Relaxed structures from a DFT study of interstitial Cu at the Al core of the 30° Shockley partial in AlSb (F-43m)

They can include metastable forms and reference structures, such as a clean host or a free molecule. Learned potentials proposed many of the starting structures, and made any amorphous part.

The defect in the dipole's cell (Al288CuSb288, charge +2), relaxed in r2SCAN:
577
Lattice="23.3494 -21.4254 1.0394 22.1577 21.4254 -0.9375 0 0 17.4789" pbc="T T T"
Sb 13.612 10.25 -0.399
Al 16.155 11.126 -0.262
Al 31.293 11.14 -0.331
Sb 18.729 6.685 -0.213
Sb 26.308 6.671 -0.182
Al 21.258 7.564 -0.179
Al 28.823 7.555 -0.24
Sb 21.229 10.239 -0.192
Sb 28.79 10.226 -0.244
Al 23.754 11.123 -0.189
Sb 16.187 13.811 -0.233
Al 18.726 14.696 -0.156
Al 26.274 14.689 -0.183
Al 18.799 4.012 -0.14
Al 26.381 4 -0.124
Sb 23.755 13.8 -0.148
Sb 18.793 17.376 -0.06
Sb 26.3 17.365 -0.098
Al 24 0.436 0.038
Al 16.572 0.458 0.047
Al 21.332 18.285 -0.038
Sb 14.117 -0.488 0.136
Al 29.255 -3.115 0.239
Al 14.141 -3.169 0.299
Sb 31.914 -7.551 0.423
Sb 34.433 -3.912 0.366
Al 11.685 -6.868 0.5
Sb 11.711 -4.238 0.507
Sb 9.135 -7.631 0.64
Al 34.464 -6.667 0.556
Al 6.645 -3.149 0.77
Al 37.083 -3.091 0.923
Sb 6.698 -0.457 0.931
Al 4.25 0.489 1.046
Sb 44.896 -0.459 1.171
Al 42.399 0.458 1.243
Sb 4.61 3.145 1.321
Sb 37.313 -0.391 1.4
Al 7.179 4.013 1.394
Cu 35.004 -1.549 1.472
Sb 7.238 6.693 1.496
Al 37.58 4.077 1.614
Sb 37.622 6.737 1.658
Al 9.79 7.545 1.703
Sb 12.439 3.074 1.826
Sb 35.071 3.248 1.792
Al 32.586 7.62 1.803
Sb 32.568 10.279 1.83
Al 12.345 11.155 1.765
Sb 14.91 6.683 1.868
Sb 30.095 6.678 1.937
Sb 17.43 10.246 1.935
Al 27.53 11.115 1.949
Sb 10.436 -0.669 1.996
Al 14.967 4.005 1.952
Al 30.153 4.004 1.999
Sb 22.524 6.674 2.014
Al 17.446 7.567 1.959
Al 25.044 7.558 2.003
Sb 25.012 10.232 1.993
Al 19.963 11.128 1.99
Sb 19.98 13.807 2.032
Sb 27.521 13.786 1.985
Al 22.508 14.698 2.046
Sb 32.689 -0.456 2.105
Sb 20.074 3.116 2.067
Sb 27.649 3.11 2.066
Al 22.596 4.001 2.079
Sb 22.561 17.376 2.141
Al 25.086 18.283 2.114
Sb 25.304 -0.458 2.218
Al 20.236 0.448 2.243
Al 27.812 0.442 2.177
Sb 17.729 -0.449 2.292
Al 12.821 0.448 2.253
Sb 20.402 -18.291 2.399
Al 22.925 -17.386 2.359
Sb 22.994 -14.712 2.445
Al 22.991 -6.688 2.45
Sb 22.927 -4.014 2.375
Al 17.876 -3.122 2.404
Al 25.447 -3.128 2.38
Al 17.976 -13.805 2.508
Al 25.523 -13.822 2.454
Sb 17.978 -11.135 2.536
Sb 25.547 -11.145 2.484
Al 28.079 -10.263 2.532
Al 20.495 -10.247 2.486
Sb 20.471 -7.574 2.467
Sb 28.069 -7.584 2.501
Sb 15.376 -4.031 2.499
Sb 30.538 -4.023 2.471
Al 33.06 -3.127 2.549
Al 15.421 -6.706 2.55
Al 30.601 -6.701 2.587
Al 10.399 -3.283 2.618
Sb 33.165 -11.181 2.692
Al 12.936 -10.288 2.675
Sb 12.921 -7.626 2.71
Al 35.058 0.746 2.684
Sb 35.73 -7.566 2.769
Al 7.874 -6.756 2.839
Sb 7.885 -4.092 2.904
Al 38.28 -6.716 2.989
Al 8.163 0.459 3.001
Sb 38.337 -4.035 3.094
Al 40.898 -3.144 3.175
Sb 3.081 -0.46 3.238
Al 0.591 0.461 3.304
Sb 41.15 -0.472 3.41
Al 38.672 0.436 3.611
Sb 8.501 3.084 3.563
Sb 38.805 3.126 3.764
Al 11.079 3.911 3.944
Sb 11.074 6.615 3.918
Al 36.371 7.612 3.862
Al 33.876 4.179 3.998
Sb 33.833 6.815 3.992
Al 13.609 7.548 4.031
Sb 13.613 10.245 3.977
Al 31.308 11.139 4.034
Al 28.83 7.569 4.125
Sb 28.797 10.24 4.123
Al 16.153 11.129 4.111
Sb 16.18 13.814 4.149
Sb 16.254 3.114 4.178
Sb 31.434 3.106 4.17
Al 18.789 4.002 4.233
Al 26.382 4.001 4.245
Sb 18.722 6.677 4.159
Sb 26.317 6.674 4.185
Al 21.252 7.561 4.192
Sb 21.229 10.238 4.177
Al 23.755 11.126 4.181
Sb 23.767 13.805 4.22
Al 18.718 14.696 4.22
Al 26.288 14.697 4.186
Sb 23.872 3.11 4.272
Sb 18.777 17.375 4.325
Sb 26.342 17.378 4.269
Al 21.314 18.281 4.339
Sb 21.535 -0.452 4.415
Sb 29.038 -0.461 4.399
Al 24.038 0.44 4.393
Al 31.539 0.422 4.389
Al 16.406 0.45 4.445
Sb 24.167 -18.287 4.54
Al 19.158 -17.389 4.603
Al 26.705 -17.383 4.552
Sb 26.781 -14.708 4.643
Al 21.737 -13.817 4.637
Sb 24.259 -7.577 4.644
Sb 19.149 -4.018 4.585
Sb 26.729 -4.022 4.586
Al 21.659 -3.124 4.551
Al 29.252 -3.124 4.634
Sb 13.877 -0.469 4.563
Sb 19.217 -14.713 4.679
Al 29.322 -13.825 4.711
Sb 21.752 -11.141 4.669
Sb 29.358 -11.142 4.731
Al 16.722 -10.254 4.731
Al 24.278 -10.253 4.666
Sb 16.698 -7.585 4.72
Al 19.209 -6.69 4.654
Al 26.788 -6.697 4.673
Al 14.098 -3.139 4.673
Sb 14.216 -11.16 4.828
Sb 31.913 -7.563 4.795
Sb 34.482 -3.92 4.785
Al 31.899 -10.26 4.853
Al 11.626 -6.695 4.877
Al 34.445 -6.629 4.907
Sb 11.59 -3.998 4.891
Sb 9.13 -7.619 5.009
Al 6.71 -3.155 5.135
Sb 6.976 -0.473 5.241
Al 37.065 -3.111 5.271
Al 35.11 0.719 5.293
Al 4.448 0.457 5.376
Sb 44.825 -0.462 5.565
Al 42.331 0.454 5.651
Sb 4.64 3.129 5.68
Al 7.197 4.004 5.744
Sb 37.416 -0.486 5.761
Sb 7.249 6.686 5.854
Al 37.609 4.095 5.97
Sb 37.63 6.751 6.032
Sb 35.118 3.245 6.137
Al 9.796 7.545 6.066
Al 12.342 11.166 6.135
Sb 12.399 3.048 6.218
Sb 14.898 6.664 6.244
Al 32.581 7.628 6.204
Sb 32.567 10.285 6.211
Al 14.944 3.98 6.332
Al 30.146 4.009 6.338
Sb 30.089 6.683 6.302
Al 17.437 7.555 6.329
Sb 17.427 10.236 6.304
Al 27.529 11.11 6.319
Sb 20.08 3.117 6.434
Sb 27.644 3.108 6.433
Al 22.6 4.001 6.447
Sb 22.526 6.674 6.382
Al 25.047 7.557 6.369
Sb 25.011 10.23 6.361
Al 19.961 11.122 6.359
Sb 19.983 13.801 6.398
Sb 27.516 13.781 6.36
Al 22.511 14.696 6.412
Sb 32.97 -0.407 6.504
Sb 22.571 17.374 6.501
Al 25.094 18.287 6.469
Sb 17.759 -0.454 6.593
Sb 25.275 -0.461 6.604
Al 20.259 0.448 6.574
Al 27.774 0.437 6.572
Al 22.914 -17.385 6.733
Sb 20.389 -18.294 6.777
Sb 22.989 -14.71 6.817
Al 25.517 -13.813 6.826
Sb 20.469 -7.572 6.843
Al 22.989 -6.689 6.824
Sb 15.378 -4.038 6.839
Sb 22.924 -4.015 6.75
Sb 30.586 -3.994 6.843
Al 17.878 -3.126 6.757
Al 25.443 -3.131 6.753
Al 12.665 0.43 6.805
Al 17.982 -13.797 6.878
Sb 17.98 -11.129 6.911
Sb 25.548 -11.136 6.854
Al 28.082 -10.253 6.905
Al 20.497 -10.245 6.859
Sb 28.08 -7.573 6.871
Al 15.426 -6.711 6.905
Al 33.118 -3.063 6.898
Al 12.936 -10.291 7.01
Sb 12.925 -7.631 7.004
Al 30.614 -6.679 6.953
Sb 33.167 -11.183 7.06
Sb 35.713 -7.559 7.124
Al 7.868 -6.767 7.218
Al 10.374 -3.279 7.193
Sb 7.863 -4.106 7.311
Al 38.259 -6.705 7.366
Sb 38.31 -4.021 7.476
Sb 3.128 -0.453 7.531
Al 40.87 -3.135 7.555
Al 0.631 0.462 7.621
Al 8.003 0.487 7.557
Sb 10.37 -0.662 7.81
Sb 41.061 -0.458 7.829
Al 38.56 0.48 7.993
Sb 8.463 3.115 7.954
Sb 38.79 3.151 8.146
Al 36.363 7.624 8.233
Al 11.056 3.926 8.326
Sb 11.065 6.625 8.291
Sb 13.611 10.248 8.343
Al 33.863 4.065 8.351
Sb 33.854 6.733 8.354
Al 13.603 7.553 8.401
Al 31.294 11.139 8.406
Sb 16.275 3.115 8.545
Sb 31.389 3.138 8.531
Sb 18.728 6.685 8.528
Al 28.823 7.555 8.497
Sb 21.229 10.239 8.548
Sb 28.79 10.226 8.494
Al 16.153 11.126 8.478
Sb 16.184 13.81 8.509
Al 31.592 0.478 8.629
Sb 23.869 3.108 8.643
Al 18.799 4.012 8.599
Al 26.382 3.999 8.615
Sb 26.309 6.67 8.556
Al 21.257 7.564 8.561
Al 23.754 11.123 8.551
Sb 23.755 13.8 8.592
Al 18.722 14.696 8.583
Al 26.274 14.689 8.557
Sb 26.3 17.365 8.643
Sb 29.091 -0.453 8.739
Sb 18.793 17.375 8.68
Al 21.332 18.283 8.702
Sb 21.49 -0.451 8.795
Al 24.001 0.436 8.773
Al 16.572 0.458 8.787
Sb 24.178 -18.288 8.9
Al 26.715 -17.386 8.908
Al 21.644 -3.122 8.921
Sb 14.117 -0.487 8.875
Al 19.151 -17.388 8.98
Sb 26.786 -14.71 9.003
Al 21.735 -13.817 9.01
Sb 21.756 -11.141 9.039
Al 24.28 -10.252 9.037
Sb 24.265 -7.576 9.013
Al 19.196 -6.686 9.026
Al 26.792 -6.691 9.04
Sb 19.131 -4.012 8.956
Sb 26.738 -4.015 8.953
Al 14.141 -3.169 9.038
Al 29.264 -3.119 8.989
Sb 19.216 -14.712 9.052
Al 29.328 -13.835 9.073
Sb 29.36 -11.15 9.098
Al 16.709 -10.251 9.103
Sb 16.681 -7.579 9.094
Sb 14.192 -11.134 9.199
Al 31.898 -10.261 9.219
Sb 31.91 -7.564 9.163
Al 11.685 -6.868 9.239
Sb 11.711 -4.238 9.246
Sb 34.467 -3.918 9.156
Al 34.441 -6.623 9.271
Sb 9.136 -7.632 9.379
Al 6.645 -3.15 9.51
Al 37.025 -3.071 9.652
Sb 6.699 -0.457 9.671
Al 4.252 0.488 9.785
Sb 44.902 -0.461 9.909
Al 42.404 0.45 9.98
Sb 37.194 -0.412 10.119
Sb 4.611 3.144 10.06
Al 7.179 4.013 10.134
Sb 7.238 6.692 10.236
Al 37.58 4.087 10.359
Sb 37.623 6.746 10.4
Al 9.79 7.546 10.443
Sb 35.074 3.259 10.546
Al 32.584 7.624 10.543
Al 12.342 11.167 10.503
Sb 12.44 3.074 10.565
Sb 14.909 6.684 10.61
Sb 32.568 10.282 10.569
Sb 10.437 -0.67 10.735
Al 14.967 4.006 10.693
Al 30.152 4.009 10.738
Sb 30.092 6.683 10.674
Al 17.446 7.568 10.699
Al 25.045 7.558 10.742
Sb 17.429 10.247 10.676
Sb 25.012 10.231 10.732
Al 19.962 11.129 10.73
Al 27.53 11.114 10.687
Sb 27.521 13.786 10.724
Sb 20.074 3.116 10.806
Sb 27.649 3.109 10.803
Al 22.596 4 10.817
Sb 22.525 6.673 10.753
Sb 19.978 13.808 10.771
Al 22.506 14.698 10.786
Sb 32.74 -0.455 10.856
Al 27.804 0.438 10.913
Sb 22.56 17.375 10.882
Al 25.085 18.283 10.854
Sb 25.297 -0.458 10.954
Sb 17.73 -0.449 11.031
Al 12.821 0.448 10.993
Al 20.237 0.447 10.98
Sb 20.405 -18.296 11.14
Al 22.925 -17.387 11.098
Sb 22.924 -4.014 11.112
Al 17.877 -3.122 11.143
Al 25.444 -3.128 11.115
Sb 22.995 -14.712 11.184
Al 17.976 -13.801 11.249
Al 25.523 -13.822 11.193
Sb 25.547 -11.145 11.224
Al 20.496 -10.246 11.226
Sb 20.471 -7.573 11.206
Sb 28.07 -7.583 11.24
Al 22.991 -6.687 11.189
Sb 15.376 -4.03 11.238
Sb 30.558 -4.014 11.213
Sb 17.979 -11.132 11.275
Al 28.079 -10.261 11.271
Al 15.421 -6.705 11.29
Al 30.6 -6.692 11.319
Al 33.08 -3.079 11.26
Al 35.051 0.722 11.348
Sb 33.165 -11.181 11.43
Al 12.936 -10.286 11.416
Al 10.4 -3.284 11.358
Sb 12.921 -7.624 11.45
Sb 35.715 -7.559 11.486
Al 7.874 -6.757 11.578
Sb 7.886 -4.093 11.643
Al 38.264 -6.707 11.721
Al 8.163 0.459 11.741
Sb 38.326 -4.026 11.811
Al 40.888 -3.144 11.91
Sb 3.082 -0.46 11.978
Al 0.592 0.461 12.043
Sb 41.153 -0.475 12.144
Al 38.658 0.406 12.246
Sb 8.502 3.084 12.303
Sb 38.805 3.104 12.494
Al 36.367 7.615 12.602
Al 11.079 3.912 12.684
Al 33.866 4.185 12.737
Sb 11.074 6.616 12.657
Sb 33.829 6.821 12.733
Sb 13.61 10.252 12.715
Al 13.608 7.553 12.771
Al 31.309 11.14 12.775
Sb 16.255 3.114 12.918
Sb 31.424 3.113 12.908
Sb 18.723 6.677 12.898
Sb 26.317 6.674 12.924
Al 21.253 7.561 12.932
Al 28.83 7.571 12.863
Sb 21.23 10.238 12.916
Sb 28.796 10.241 12.863
Al 16.151 11.135 12.85
Al 23.755 11.126 12.92
Sb 16.174 13.821 12.882
Al 26.289 14.696 12.926
Sb 23.871 3.11 13.011
Al 18.79 4.001 12.973
Al 26.381 4.001 12.981
Sb 23.767 13.805 12.959
Al 18.715 14.697 12.958
Sb 26.342 17.377 13.008
Sb 29.013 -0.459 13.141
Al 24.036 0.44 13.131
Al 31.507 0.422 13.052
Sb 18.772 17.376 13.061
Al 21.31 18.281 13.078
Sb 21.533 -0.453 13.154
Al 16.408 0.45 13.184
Sb 24.168 -18.287 13.279
Al 19.149 -17.394 13.337
Al 26.705 -17.383 13.292
Sb 19.148 -4.018 13.324
Sb 26.72 -4.024 13.322
Al 21.658 -3.124 13.289
Sb 13.879 -0.469 13.302
Sb 19.217 -14.717 13.417
Sb 26.782 -14.707 13.382
Al 21.735 -13.819 13.376
Al 29.322 -13.824 13.45
Sb 21.752 -11.142 13.408
Al 24.277 -10.255 13.405
Sb 24.258 -7.579 13.383
Al 19.209 -6.69 13.393
Al 26.786 -6.698 13.41
Al 14.098 -3.139 13.413
Al 29.239 -3.121 13.353
Sb 29.358 -11.141 13.469
Al 16.721 -10.252 13.471
Sb 16.698 -7.584 13.459
Sb 31.913 -7.561 13.527
Sb 34.476 -3.911 13.506
Sb 14.215 -11.157 13.568
Al 31.899 -10.257 13.589
Al 11.626 -6.695 13.617
Al 34.441 -6.617 13.628
Sb 11.59 -3.998 13.631
Sb 9.13 -7.618 13.749
Al 6.71 -3.156 13.874
Al 37.054 -3.105 13.988
Sb 6.975 -0.473 13.981
Al 35.109 0.731 13.959
Al 4.447 0.457 14.117
Sb 44.825 -0.461 14.304
Sb 37.412 -0.48 14.441
Al 42.33 0.454 14.38
Sb 4.641 3.13 14.42
Al 7.198 4.005 14.484
Sb 7.25 6.688 14.593
Al 37.605 4.089 14.691
Sb 37.631 6.746 14.767
Al 9.796 7.547 14.805
Sb 35.116 3.24 14.865
Al 32.58 7.63 14.945
Al 12.342 11.173 14.875
Sb 12.399 3.048 14.958
Sb 14.898 6.665 14.982
Sb 30.086 6.689 15.044
Sb 17.427 10.238 15.041
Sb 32.566 10.287 14.953
Al 14.945 3.98 15.071
Al 30.139 4.016 15.069
Sb 22.527 6.674 15.122
Al 17.437 7.557 15.068
Al 25.047 7.557 15.109
Sb 25.011 10.229 15.101
Al 19.961 11.123 15.098
Al 27.529 11.11 15.06
Sb 19.982 13.802 15.135
Sb 27.516 13.78 15.1
Sb 32.956 -0.383 15.192
Sb 20.081 3.116 15.174
Sb 27.639 3.111 15.173
Al 22.601 4.001 15.186
Al 22.51 14.697 15.151
Sb 22.569 17.375 15.24
Al 25.093 18.287 15.208
Sb 17.76 -0.455 15.333
Sb 25.266 -0.461 15.347
Al 20.259 0.447 15.315
Al 27.761 0.44 15.309
Sb 20.388 -18.294 15.511
Al 22.912 -17.385 15.472
Sb 22.921 -4.016 15.49
Al 17.879 -3.126 15.497
Al 25.439 -3.13 15.489
Al 12.666 0.43 15.544
Sb 22.989 -14.71 15.555
Al 17.982 -13.799 15.614
Al 25.517 -13.813 15.565
Sb 17.98 -11.13 15.65
Sb 25.549 -11.136 15.594
Al 28.083 -10.253 15.643
Al 20.497 -10.246 15.598
Sb 20.468 -7.573 15.583
Sb 28.081 -7.572 15.61
Al 15.426 -6.711 15.645
Al 22.988 -6.69 15.563
Sb 15.379 -4.037 15.579
Sb 30.564 -3.993 15.569
Al 33.074 -3.028 15.573
Sb 12.925 -7.63 15.745
Al 30.615 -6.676 15.682
Sb 33.167 -11.179 15.797
Al 12.936 -10.291 15.751
Sb 35.713 -7.545 15.854
Al 10.374 -3.279 15.933
Al 7.868 -6.767 15.958
Al 38.263 -6.702 16.105
Sb 7.864 -4.106 16.05
Sb 38.305 -4.013 16.196
Al 40.871 -3.134 16.294
Sb 3.125 -0.452 16.271
Al 8.003 0.487 16.296
Al 0.628 0.463 16.361
Sb 10.37 -0.662 16.549
Sb 41.068 -0.458 16.566
Al 38.571 0.482 16.64
Sb 8.463 3.115 16.693
Sb 38.786 3.148 16.874
Sb 11.065 6.626 17.03
Al 36.365 7.618 16.968
Al 11.056 3.926 17.065
Al 33.861 4.06 17.071
Sb 33.856 6.729 17.094
Al 13.604 7.553 17.139
Al 31.583 0.489 17.305
Sb 16.275 3.115 17.284
Sb 31.385 3.145 17.264
Sb 23.869 3.107 17.385
Sb 21.489 -0.451 17.537
Sb 29.088 -0.449 17.476
Sb 24.177 -18.286 17.639
Al 26.715 -17.384 17.647
Al 19.15 -17.39 17.714
Sb 26.788 -14.708 17.742
Al 21.735 -13.819 17.748
Sb 19.131 -4.013 17.697
Sb 26.733 -4.016 17.692
Al 21.644 -3.123 17.662
Sb 19.214 -14.714 17.789
Al 29.331 -13.832 17.813
Sb 21.755 -11.142 17.778
Sb 29.363 -11.144 17.837
Al 16.709 -10.253 17.842
Al 24.28 -10.253 17.776
Sb 16.681 -7.581 17.833
Sb 24.265 -7.576 17.752
Al 19.196 -6.687 17.765
Al 26.792 -6.692 17.778
Sb 14.192 -11.138 17.938
Al 31.904 -10.257 17.958
